1. In4GaAlAs6 (space group P1), neutral In vacancy (site 3 of 4), 24-atom cell, from the pure elements: LDA (remark: doubtful) defect formation energy 3.15 eV
2. ordered Ge1.5Si1.5N4 (space group R-3m, #166), neutral interstitial Li atom (Li_i), 28-atom cell, from the pure elements: PET-OMat-S (machine-learned potential) defect formation energy 1.74 eV
3. Pb2SnTiO6 (space group R3m, #160), neutral Sn-on-Pb antisite (Sn_Pb) (site 1 of 2), 30-atom cell, from the pure elements: GGA-PBEsol defect formation energy 0.27 eV
4. Ti5Se4 (space group I4/m, #87), neutral Se self-interstitial (Se_i), 27-atom cell, Ti-rich: PET-OMAD-S (machine-learned potential) defect formation energy 5.10 eV
5. beryllium bromide (space group Ibam, #72), neutral interstitial Xe atom (Xe_i), 30-atom cell, Be-rich: r²SCAN (remark: doubtful: it includes the strain energy of another functional's geometry) defect formation energy 2.43 eV
6. ordered Sn0.125Ge0.625Si0.25 (space group P3m1, #156), neutral Ge vacancy (V_Ge) (next to 3 Si and 1 Sn), 32-atom cell, from the pure elements: GGA-PBEsol defect formation energy 1.33 eV
7. CdInAlO4 (space group R3m, #160), neutral Cd vacancy (V_Cd), 28-atom cell, from the pure elements: MACE-MPA-0 (machine-learned potential) defect formation energy 3.95 eV
8. SrHfNi2Sb2 (space group R3m, #160), neutral Sb-on-Hf antisite (Sb_Hf), 24-atom cell, from the pure elements: PET-OMat-S (machine-learned potential) defect formation energy 2.35 eV